First-principles data

SevenNet-l3i5+D3(BJ) (machine-learned potential) predicts that an O_i[0] center in ordered Sc0.5In0.5N (space group #123) (32-atom supercell, elemental reference states) has a defect formation enthalpy ΔHf of 0.67 eV.